NaCuSe in Cmme, (001)-plane biaxial strain: +2% by TM => median energy of optical transitions 4.512 eV, E_strain 3.506 meV per atom, ⟨σ∥⟩ (tension positive) 0.688 GPa
D023 Pd3In, (001)-plane biaxial strain: +1% by GGA-PBEsol => E_strain 1.076 meV per atom, ⟨σ∥⟩ (tension positive) 1.137 GPa